DFT results

At the DFT-LDA level, the (110) surface of CaZn2Al2 (P4/nmm) (8.3 Å film) (remark: doubtful) shows a D(E) averaged from about 0.2 eV below to about 0.2 eV above E$_{F}$ of 0.475 states/eV per atom.
According to SOGGA, the (001) surface of Pd4Ag5 (I4/mmm) (4.0 Å film) (remark: doubtful) has a D(E) averaged from about 0.2 eV below to about 0.2 eV above E$_{F}$ of 0.666 states/eV per atom.
According to r2SCAN+D3(BJ), the (100) surface of TaNb4Ge3 (I4/mcm) (10.1 Å film) has a D(E) averaged from about 0.2 eV below to about 0.2 eV above E$_{F}$ of 0.767 states/eV per atom.
At the r2SCAN+SOC level, the (0001) surface plane of Pd$_{2}$Sn$_{3}$ (P6$_{3}$/mmc, #194) (6.5 Å film) shows a D(E) averaged from about 0.2 eV below to about 0.2 eV above E$_{F}$ of 0.492 states/eV per atom.
At the DFT (PBEsol) level, the (001) surface of PdAu2Sn2 (C2/c) (13.1 Å film) shows a D(E) averaged from about 0.2 eV below to about 0.2 eV above E$_{F}$ of 0.392 states/eV per atom.
At the HSE06 hybrid DFT level, Au$_{4}$Cu$_{3}$ (I4/mmm, #139) shows a D(E) averaged from about 0.2 eV below to about 0.2 eV above E$_{F}$ of 0.236 states/eV per atom.
At the vdW-DF-cx level, the (100) surface of PdAu4Ag3 (I4/mmm) (6.1 Å film) shows a D(E) averaged from about 0.2 eV below to about 0.2 eV above E$_{F}$ of 0.304 states/eV per atom.
According to DFT (PBEsol), the (100) surface plane of LaTi$_{2}$Ga$_{4}$ (I4/mmm, #139) (6.8 Å film) has a D(E) averaged from about 0.2 eV below to about 0.2 eV above E$_{F}$ of 1.159 states/eV per atom.
According to DFT (PBEsol), a (110) film of WIr (about 8 Å thick, with Al for the outermost Ir) has a D(E) averaged from about 0.2 eV below to about 0.2 eV above E$_{F}$ of 0.734 states/eV per atom.
At the HSE06+D3(BJ) level, a sheet of HfNbSn$_{2}$S$_{8}$ (Pm, #6) (1 layer) shows a D(E) averaged from about 0.2 eV below to about 0.2 eV above E$_{F}$ of 0.304 states/eV per atom.
At the BLYP level, the (001) surface plane of trititanium aluminide (Pmmn, #59) (10.1 Å film) shows a D(E) averaged from about 0.2 eV below to about 0.2 eV above E$_{F}$ of 1.183 states/eV per atom.
At the HSE06 hybrid DFT level, the (110) surface plane of tungsten mononitride (Pm$\bar{3}$m, #221) (9.6 Å film) shows a D(E) averaged from about 0.2 eV below to about 0.2 eV above E$_{F}$ of 0.363 states/eV per atom.
According to r2SCAN meta-GGA, the (11$\bar{2}$0) surface plane of SrPdP (P$\bar{6}$m2, #187) (6.1 Å film) has a D(E) averaged from about 0.2 eV below to about 0.2 eV above E$_{F}$ of 0.990 states/eV per atom.
At the HSE03 level, the (100) surface plane of Ag$_{4}$Al$_{3}$ (Immm, #71) (4.6 Å film) (remark: doubtful) shows a D(E) averaged from about 0.2 eV below to about 0.2 eV above E$_{F}$ of 0.403 states/eV per atom.
At the r2SCAN meta-GGA level, SrCu2Sn (P63/mmc) shows a D(E) averaged from about 0.2 eV below to about 0.2 eV above E$_{F}$ of 0.327 states/eV per atom, a shear modulus (VRH average) of 28.23 GPa, a Young's modulus E in the Hill approximation of 72.43 GPa, a second-order elastic constant C$_{11}$ of 139.9 GPa, a second-order elastic constant C$_{12}$ of 59.63 GPa and a second-order elastic constant C$_{13}$ of 12.79 GPa.
At the r2SCAN meta-GGA level, TiV$_{2}$ (I4/mmm, #139) shows a D(E) averaged from about 0.2 eV below to about 0.2 eV above E$_{F}$ of 1.421 states/eV per atom and a mean Fermi speed of 2.836 10⁵ m/s.
According to v2-sregTM, the (010) surface plane of CrMoAs$_{2}$ (Pmc2$_{1}$, #26) (6.2 Å film) has a D(E) averaged from about 0.2 eV below to about 0.2 eV above E$_{F}$ of 0.707 states/eV per atom.
According to N12, the (100) surface plane of lanthanum diantimonide (P4/nmm, #129) (13.6 Å film) has a D(E) averaged from about 0.2 eV below to about 0.2 eV above E$_{F}$ of 0.537 states/eV per atom.
According to MS-B86bl, Ti5In4Ga (P4/mmm) has a D(E) averaged from about 0.2 eV below to about 0.2 eV above E$_{F}$ of 0.713 states/eV per atom.
According to HSEsol, the (11-20) surface of YZrB4 (P6/mmm) (6.4 Å film) has a D(E) averaged from about 0.2 eV below to about 0.2 eV above E$_{F}$ of 0.384 states/eV per atom.
At the LDA+SOC level, the (010) surface plane of NbW (Cmmm, #65) (11.3 Å film) shows a D(E) averaged from about 0.2 eV below to about 0.2 eV above E$_{F}$ of 0.813 states/eV per atom.
At the DFT (PBEsol) level, the (110) surface plane of Sc$_{2}$IrCo (Fm$\bar{3}$m, #225) (11.1 Å film) (remark: doubtful: the cells may be in different spin or electronic states, so their differences needn't come from the stated change) shows a D(E) averaged from about 0.2 eV below to about 0.2 eV above E$_{F}$ of 0.789 states/eV per atom.
At the r2SCAN meta-GGA level, Ta$_{2}$W$_{3}$ (P4/mmm, #123) shows a D(E) averaged from about 0.2 eV below to about 0.2 eV above E$_{F}$ of 0.572 states/eV per atom.
According to r2SCAN meta-GGA, the (10$\bar{1}$0) surface plane of La$_{6}$IrSn$_{2}$ (P$\bar{6}$2m, #189) (14.7 Å film) has a D(E) averaged from about 0.2 eV below to about 0.2 eV above E$_{F}$ of 1.056 states/eV per atom.
According to HSE06 hybrid DFT, MoNi$_{2}$ (P6/mmm, #191) has a D(E) averaged from about 0.2 eV below to about 0.2 eV above E$_{F}$ of 0.571 states/eV per atom and a mean Fermi speed of 6.135 10⁵ m/s.
According to optPBE-vdW, the (010) surface of SrNi2Ga2 (Fddd) (7.8 Å film) has a D(E) averaged from about 0.2 eV below to about 0.2 eV above E$_{F}$ of 0.578 states/eV per atom.
At the HISS level, the (001) surface plane of Y$_{2}$GaTe (Cmcm, #63) (4.1 Å film) shows a D(E) averaged from about 0.2 eV below to about 0.2 eV above E$_{F}$ of 0.476 states/eV per atom.
According to DFT (PBEsol), the (100) surface of CoNi3Cu2 (Pmn21) (4.9 Å film) has a D(E) averaged from about 0.2 eV below to about 0.2 eV above E$_{F}$ of 1.411 states/eV per atom, a spin polarization near E$_{F}$ of -73.12 % and a maximum local spin moment of 1.958 Bohr magnetons.
At the r2SCAN+SOC level, the (010) surface plane of Y$_{6}$P$_{5}$As (C2/m, #12) (6.0 Å film) shows a D(E) averaged from about 0.2 eV below to about 0.2 eV above E$_{F}$ of 0.337 states/eV per atom.
According to DFT (PBEsol), the (0001) surface plane of FeCo$_{4}$ (P$\bar{3}$m1, #164) (20.2 Å film) has a D(E) averaged from about 0.2 eV below to about 0.2 eV above E$_{F}$ of 1.116 states/eV per atom, a spin polarization near E$_{F}$ of -36.51 % and a maximum local spin moment of 2.137 Bohr magnetons.
According to r2SCAN meta-GGA, CrCo5 (Amm2) (remark: doubtful) has a D(E) averaged from about 0.2 eV below to about 0.2 eV above E$_{F}$ of 0.853 states/eV per atom, a spin polarization near E$_{F}$ of -35.54 % and a maximum local spin moment of 1.824 Bohr magnetons.
At the mTASK level, the (100) surface plane of BaMoFeP$_{2}$ (I$\bar{4}$m2, #119) (7.7 Å film) shows a D(E) averaged from about 0.2 eV below to about 0.2 eV above E$_{F}$ of 0.286 states/eV per atom, a spin polarization near E$_{F}$ of -4.68 % and a maximum local spin moment of 2.787 Bohr magnetons.